1. TiMoSi4 (space group P2/c): LDA electronic DOS in a window of about ±0.4 eV centered on the Fermi energy 0.401 states/eV per atom
2. TaNbN (space group P31m): GGA-PBE electronic DOS in a window of about ±0.4 eV centered on the Fermi energy 0.397 states/eV per atom
3. SnSi4C2Ge3 (space group Cm): r2SCAN+D3(BJ)-ATM electronic DOS in a window of about ±0.4 eV centered on the Fermi energy 0.046 states/eV per atom
4. MgYAg (space group P31m), neutral magnesium vacancy (VMg), 27-atom host supercell: GGA-PBEsol electronic DOS in a window of about ±0.4 eV centered on the Fermi energy 0.865 states/eV per atom